Computed values

LuNbS4 in C2/c; DFT (PBEsol); shear modulus (Hill average): 36.27 GPa; Young's modulus (Hill average): 95.08 GPa; highest zone-centre vibration of the computed cell: 430.5 cm⁻¹; Poisson's ratio (Hill average): 0.311; longitudinal speed of sound in a polycrystal: 4.929 km/s; transverse speed of sound in a polycrystal: 2.583 km/s
Cd₂SeO in P-4m2; vdW-DF-cx; volume: 21.1 Å³/atom